DFT results

| formula | space group | case | theory | result |
|---|---|---|---|---|
| N₂NbTi | P-6m2 | (11-20) face, 5.8 Å thick | DFT-PBEsol | average nearest-neighbor distance 2.032 Å; slab thickness d between the centres of the outermost atoms 4.218 Å; smallest interatomic separation 1.942 Å |
| S₂Sc₂Se | I-4m2 | (1 0 0) face, 7.5 Å thick | DFT (LDA) | average nearest-neighbor distance 2.450 Å; slab thickness d between the centres of the outermost atoms 6.195 Å; smallest interatomic separation 2.305 Å |
| delafossite CuInO₂ | R-3m | (10-10) face, 3.8 Å thick | DFT-PBEsol | average nearest-neighbor distance 1.911 Å; slab thickness d between the centres of the outermost atoms 3.547 Å; smallest interatomic separation 1.800 Å |
| ordered Hf₀.₅Zr₀.₅O₂ | I4₁/a | (1 1 0) face, 5.4 Å thick | DFT-PBEsol | average nearest-neighbor distance 2.054 Å; slab thickness d between the centres of the outermost atoms 4.559 Å |